First-principles data

β-phase ZrF4(-111), ligand transfer F* + Zn(CH3)2 → CH3* + ZnF(CH3), which hands CH3 to a top Zr atom (originally bonded to 6 F), 1.80 nm² cell by r2SCAN+rVV10 => length of the newly formed C-Zr bond in the product 2.18 Å
F-decorated Σ9 (221)[1-10] symmetric tilt grain boundary in fcc Ir, substituting for Ir, 2.25 solute atoms per nm² by PBEsol with spin–orbit coupling + Landauer transport (remark: the same calculation in r2SCAN missed its lab check on pure metals' clean boundaries; may not be converged) => impurity-induced excess boundary resistance (resistance × area) 0.024 fΩ m², RA product 0.695 fΩ m², mean electron reflection probability 56.6 %, ballistic Landauer conductance per unit area 0.8133 ×10¹⁵ S/m²
hydroxylated (0001) surface of α-Al2O3 with a bridging OH density of 15.3 nm⁻², C atom (in a molecule with no bond to the surface; bonded to 2 H and 2 C) of intact adsorbed EtCOOH, coverage 0.73 per nm² by PBEsol ΔSCF on r2SCAN+rVV10 geometries => C 1s core-level binding energy (CLBE, from the surface's pre-adsorption vacuum level, aligned to one measured peak) 290.31 eV
gaseous SiMe2(NEtMe), name: (ethylmethylamido)dimethylsilicon by G0W0@ωB97X-D3(BJ)//ωB97X-D3(BJ) (remark: not checked against measurements) => electron binding energy of occupied level 19, numbered downward from the highest with degenerate levels taken together 22.6 eV, electron binding energy of occupied level 20, numbered downward from the highest with degenerate levels taken together 24.0 eV, electron binding energy of occupied level 21, numbered downward from the highest with degenerate levels taken together 27.7 eV
layered hexagonal (held flat) ZnO with Cd on 25% of the cation sites, clamped to the wurtzite phase's (0001) plane at -3% biaxial strain, one quasi-random Zn36Cd12O48 cell by PBEsol (remark: not checked against measurements) => ΔE relative to the wurtzite film 314.5 meV per formula unit
cuprite Cu2O, chlorine–nitrogen complex (ClO–NO), charge 0 by r²SCAN (remark: such values missed their lab check, which had only other elements) => ΔE_B(Cu 2p) w.r.t. perfect bulk (initial-state approx., 1 atom, 5.2 Å from defect center) 0.17 eV, ΔE_B(Cu 2p) w.r.t. perfect bulk (initial-state approx., 1 atom, 5.7 Å from defect center) 0.19 eV
first intermediate in the aqueous cleavage of the Si-O bond of Si(OH)2-O in the ring Si(OH)2O(SiH2O)4 (a cluster model of SiO2) by H3PO4 with H3O⁺, 3 further explicit waters, etchant at 1 mol/L, its parts already together, associative path; at this point: adduct by ωB97M-V/SMD//B3LYP-D4 => Wiberg bond order between the central Si and the leaving O 0.53, IAO atomic charge at the Si centre 1.86 e, IAO charge on the leaving O -0.99 e
(0001)-oriented hexagonal La2O3 with a hydroxylated surface carrying 10.0 OH sites per nm², surface O atom (bonded to H and 2 La; accepting an H bond from O; 0.1 Å below the adsorbate-free surface's top heavy atom) beside reacted SiH2I2 (split into H2ISi (on O) and I (on La)), coverage 0.83 per nm² by r2SCAN ΔSCF on r2SCAN+rVV10 geometries (remark: its lab check passed, but had no case like this; one of several forms of this termination; the surface is metastable, as it has a lower form; the substrate's O line converged slowly; other products may be lower; a little less sure, as it converged slowly) => O 1s CLS relative to the substrate component 2.35 eV, relaxation contribution to the O 1s chemical shift with respect to the substrate peak 1.37 eV
hydroxylated monoclinic HfO2(-111) (2.3 terminal and 2.3 bridging OH per nm²) with OH replaced by F at 4.6 per nm², recoil ejection of HfF from the surface, kick along the outward normal to the group HfF as a whole with ligands that it shared with its neighbours, which has 5 Hf-O, 1 Hf-F and 1 F-Hf bonds to the surface and whose Hf lies 1.19 Å below the highest atom, 1.31 nm² cell at 0 K by HSE06 on r2SCAN geometries (remark: not checked against measurements) => frozen-fragment dissociation energy for loss of neutral HfF 22.19 eV
amorphous In-Ga-Zn oxide (In:Ga:Zn = 1:4:1), O atom (bonded to 1 In and 2 Ga; 3.70 Å from the defect) at an O vacancy (charge 0; the missing O was bonded to 3 Ga; nearest metals Ga at 1.5 Å, Ga at 1.7 Å, Ga at 2.5 Å, Ga at 3.3 Å and Ga at 3.5 Å) by HSE06 on r2SCAN geometries (remark: such values missed their lab check; a learned potential made the glass) => C_Q(¹⁷O) 5.04 MHz
diamond cubic Si, bismuth–sulfur complex (BiSi–SSi), charge 0, Cs but nearly C3v symmetry, atom: the defect's S, with 3 Si as neighbours by PBEsol at r2SCAN's lattice => Einstein wavenumber ν̃_E in the stiffest direction with the remaining atoms held fixed (supercell of 64 sites, one k-point) 276 1/cm
bilayer of PtSSe (S-Pt-Se from the bottom) on GaS sliding from AbbA BaC to AbbA CbA stacking, sites lettered from the bottom, anions in capitals, strained to a common lattice by LDA (remark: not checked against measurements) => lattice parameter 3.562 Å, change in the vacuum-to-vacuum electric potential difference, top minus bottom -180.0 mV, switchable 2D polarization (half the absolute change in out-of-plane dipole moment per unit area) 0.797 pC/m, barrier to slide out of AbbA CbA stacking 32.15 meV per unit cell, sliding barrier per area (out of AbbA CbA stacking) 2.925 meV/Å², sliding barrier out of AbbA BaC stacking 12.61 meV per unit cell
bixbyite In2O3 (Ia-3, cubic), carbon–tungsten complex (CO–WIn), in its lowest form at each charge by DD-r2SCAN (remark: not checked against measurements) => relaxation volume for q = +3, E_F at the VBM 4.0 Å³, relaxation volume in charge state +3 with the Fermi level at the conduction band minimum 21.1 Å³, biaxial strain coefficient of the defect formation energy ((001) plane, tensile positive), lowest value over all orientations, charge state +3, Fermi energy at the valence-band edge -99 meV/%, (dE_f/dε_∥)_max over orientations, (001) biaxial strain, tension positive, q = +3, E_F = E_VBM 4 meV/%, strain sensitivity of the defect formation energy under [110] uniaxial tensile stress, signed minimum over orientations (q = +3, Fermi level at VBM) -55 meV/%, max. dE_f/dε over orientations (uniaxial stress ∥ [110], tensile ε > 0, q = +3, E_F = E_VBM) 28 meV/%
bare (100)-oriented MgO substrate, etch step CCl4(g) → CCl3 (on 2 Mg) + Cl (on 2 Mg), where the CCl3 is held only through its Cl, with no bond from its C to the surface (CCl4 breaking its C-Cl bond), 1.41 nm² cell by RPBE//r2SCAN+rVV10 (remark: not checked against measurements) => reactant adsorption energy (negative if bound) 0.26 eV
low-cristobalite SiO2(101) carrying 4.9 single (Q³) SiOH groups per 100 Å², reaction O-H* + Mg(EtCp)2 → O-Mg(EtCp)* + EtCpH (first ligand exchange), 1.63 nm² cell by HSE06-D3(BJ)//r2SCAN+rVV10 with a ωB97M-V cluster correction (remark: r2SCAN+rVV10 missed its lab check on barriers; the path ends above the lowest product, and the step's own rise may be far lower) => overall E_a (max. rise from any state to a later state, incl. desorption) 1.13 eV
indium zinc oxide (amorphous, 1 In per 3 Zn), O atom (bonded to 4 Zn; 3.59 Å from the defect) at interstitial H (charge -1; as a hydroxyl; nearest metals Zn at 2.5 Å, Zn at 2.6 Å, Zn at 2.7 Å, Zn at 2.7 Å and In at 2.9 Å) by r²SCAN (remark: not checked against measurements; a learned potential made the glass; it may ionize in a larger cell; metals trap two of the electrons, and in HSE06 such forms are almost never as stable as charge +1; includes a lasting rearrangement of the glass; without the cell's charged background, about 0.2 eV higher per unit of positive charge; with the core hole its sign may differ) => O 1s XPS binding energy shift (initial-state approximation) referenced to the mean of all O sites in the defect-free film 0.04 eV, initial-state O 1s core-level binding energy shift relative to the same atom in the defect-free structure 0.02 eV
gallium zinc oxide (amorphous, 5 Ga per 1 Zn), Ga atom (bonded to 4 O at 1.81 to 1.86 Å), defect-free, quenched sample 3 by LAK on r2SCAN geometries (remark: such values missed their lab check; a learned potential made the glass) => C_Q (e²qQ/h) of ⁷¹Ga 12.7 MHz
bare TiO2 rutile (110) surface, Zn atom (in C2H5Zn; bonded to C, and to 2 O of the surface) of the adsorbed product of the step ZnEt2 → ZnEt* + Et*, coverage 0.87 per nm² by HSE06 ΔSCF on r2SCAN+rVV10 geometries (remark: its lab check passed, but had no case like this; its calibration, in a metal, may not carry over; the product may have lower forms) => Zn 2p3/2 core-level binding energy (CLBE, from the surface's pre-adsorption vacuum level, aligned to one measured peak) 1027.78 eV
reaction Cu(iPr-amd)* → Cu(CH3CH(CH2)NC(CH3)NCH(CH3)CH3)* + H* on Al-terminated θ-CuAl2(001) precovered with 5.5 C2H5 per nm², 1.83 nm² cell, iPr-amd: N,N'-diisopropylacetamidinate by rev-vdW-DF2 (remark: this method missed its lab check on clean surfaces' barriers; the surface itself rearranges; the layer rearranges into a higher form than its reference, and a lower one may exist; an adsorbed state may be short-lived) => forward barrier E_a,fwd, referenced to the adsorbed reactant 1.94 eV
bilayer of boron phosphide on WSSe (Se-W-S from the bottom) midway between AbA Ba and AbA Cb stacking, sites lettered from the bottom, anions in capitals, strained to a common lattice by optB86b-vdW (remark: not checked against measurements; sensitive to the choice of valence shells) => E − E(AbA Ba) -4.83 meV per unit cell, interlayer spacing d (between the facing atomic planes) 3.424 Å
gas-phase dissociative electron attachment e⁻ + WCl5(OSiMe3) → WCl4(OSiMe3) + Cl⁻ by r2SCAN-D4//ωB97X-D3(BJ) (remark: not checked against measurements) => thermodynamic energy threshold E_thr at 0 K -0.99 eV
amorphous Ga2O3, Ga atom (bonded to 4 O and 1 H; to 4 O without the defect; 1.89 Å from the defect) at interstitial H (charge -1; as H on metal; nearest metals Ga at 1.7 Å, Ga at 1.9 Å, Ga at 2.8 Å, Ga at 3.2 Å and Ga at 3.3 Å) by r²SCAN (remark: not checked against measurements; a learned potential made the glass; usually not the lowest form at this charge; without the cell's charged background, about 0.2 eV higher per unit of positive charge; with the core hole its sign may differ) => Ga 1s XPS binding energy shift (initial-state approximation) referenced to the mean of all Ga sites in the defect-free film -0.19 eV, initial-state Ga 1s core-level binding energy shift relative to the same atom in the defect-free structure -0.58 eV
loss of one O atom from adsorbed PFO to the Pt(111) surface, leaving PF* and O* by rev-vdW-DF2 (remark: this method missed its lab check) => forward barrier E_a,fwd, referenced to the adsorbed reactant 1.90 eV
gallium zinc oxide (amorphous, 1 Ga per 5 Zn), O atom (neighbours Zn at 1.93 Å (which has 4 O), Zn at 1.97 Å (4 O), Zn at 2.02 Å (4 O), Zn at 2.05 Å (4 O)), defect-free, quenched sample 2, 1 eV broadening, energy scale calibrated to ZnO's measured peak by r2SCAN with half a core hole (remark: such values missed their lab check; a learned potential made the glass) => rising-edge energy at 0.25 Mb in the O K-edge absorption spectrum 532.20 eV, center of gravity of the O K-edge absorption from 528 to 548 eV 538.54 eV, O K-edge XANES peak energy (peak 1 of 2) 535.3 eV, energy of the 2nd of 2 peaks in the O K-edge XANES 543.6 eV
3C-SiC (F-43m), interstitial Si, 3C polytype, charge +4, Td symmetry by HSE06 at r2SCAN's lattice => average distance between the defect Si atom and 4 neighboring C atoms 1.825 Å
Os (P63/mmc, hexagonal), in shear on (0001) along [2-1-10], other stresses relaxed by r²SCAN (remark: past the first instability in r2SCAN) => length of the most stretched Os–Os bond at 10.5% shear strain 2.823 Å, length of the most stretched Os–Os bond at 12.2% shear strain 2.854 Å, length of the most stretched Os–Os bond at 14% shear strain 2.886 Å, length of the most stretched Os–Os bond at 15.6% shear strain 2.916 Å, length of the most stretched Os–Os bond at 17.5% shear strain 2.956 Å, length of the most stretched Os–Os bond at 21% shear strain 3.036 Å
single Sb adatom on monolayer WS2 by HSE06+D3(BJ)//r2SCAN+rVV10 (remark: not checked against measurements) => adsorption energy referenced to the isolated gas-phase atom (negative if bound) -0.455 eV
pristine Ta(110), ordered monolayer of the phosphonic acid C4H11O3P (R-PO(OH)2 → RPO3H* + ½ H2, R = butyl), 5.21 molecules per nm², 2 per cell by rev-vdW-DF2 (remark: this kind of calculation missed its lab check; such tilts were far too large) => tail tilt ⟨θ⟩ from the surface normal 24 deg
reaction of HCl with GaF2(H2O)–NHGa(OH)2(H2O) (model compound for GaN) that cleaves the Ga–N linkage in aqueous solution, 3 further explicit waters, etchant at 1 mol/L, its parts already together, a path on which the metal first binds the new group by PBE0-D3(BJ)/SMD//B3LYP-D4 (remark: this method missed its lab check; the change with temperature is unreliable; the metal has fewer neighbors than in many solids, so may react far more easily than its film; the metal may hold too few waters; ωB97M-V's barriers on metals are below measured ones; forms with a further bridge, which can be much lower, were left out) => log10 of the per-bond transition state theory rate in s⁻¹ at 80 °C with 1 M preformed etchant complex 2.0
wurtzite GaN (P63mc), Li on Ga's site next to interstitial H, in its lowest form at each charge by r²SCAN (remark: not checked against measurements) => relaxation volume for q = -1, E_F at the VBM 3.6 Å³, relaxation volume in charge state -1 with the Fermi level at the conduction band minimum -2.2 Å³, biaxial strain coefficient of the formation energy ((001) plane, tensile strain positive) in charge state -1, Fermi energy at the valence-band maximum -37 meV/%, dE^f/dε under [100] uniaxial tension, charge state -1, E_F = E_V -13 meV/%
manganese at the (001) twist boundary (Σ5) of fcc copper, substituting for Cu, 3.13 solute atoms per nm² by PBEsol + Landauer transport (remark: the same calculation in r2SCAN missed its lab check on pure metals' clean boundaries; what a magnetic solute adds depends strongly on the functional; may not be converged) => spin-up specific resistance 0.331 fΩ m², RA_↓ 0.798 fΩ m²
wurtzite ZnO alloyed with Be at 25% of the cation sites, (0001) film at -1% biaxial strain, one quasi-random Zn36Be12O48 cell, uniform polarization reversal through the layered hexagonal structure by r²SCAN (remark: the same calculation in r2SCAN+rVV10 missed its lab check; real films switch at far lower fields) => theoretical intrinsic coercivity from the steepest slope of the polarization-reversal path, forward 33.4 MV/cm, intrinsic coercive field from the maximum slope of the switching path, backward 34.7 MV/cm